With r2SCAN meta-GGA, we obtain for Sn at the coincidence interface between Ru(0001) and bcc Ta(110) (solute replacing Ru at its most open site, area per solute 0.76 nm², 6:5 surface unit-cell matching, misorientation 19.5°, Ta ε = 0.2% / -1.8%) (remark: not checked against measurements; an idealized interface, with no sites tried inside the Ta) a segregation energy from substitutional solution in bulk ruthenium (negative when the solute is bound) of -0.26 eV.